formula, space group, functional, result
orthorhombic Ga₆PAs₅, C222, GFN1-xTB (tight binding), Debye temperature derived from elastic moduli 290.2 K
MgZn3O2S2, C2, MACE-MPA-0 (machine-learned potential), atomic volume 16 A^3/atom
tetragonal V₂MoIr, P4/mmm, HSE12s, atomic volume 14 A^3/atom
triclinic W₃Te₂S₄, P1, rev-vdW-DF2, direction-averaged hole mass mh (harmonic mean) 1.000 m_e